## clean anatase-TiO2(101) slab, I atom (bonded to Ti of the surface) of reacted SiH2I2 (split into H2ISi (on O and Ti) and I (on Ti)), θ = 0.86 nm⁻²
PBEsol ΔSCF on r2SCAN+rVV10 geometries results
remark: its lab check passed, but had no case like this; other products may be lower
I 3d5/2 BE (vs. E_vac of the adsorbate-free surface, one-point calibration to experiment): 623.97 eV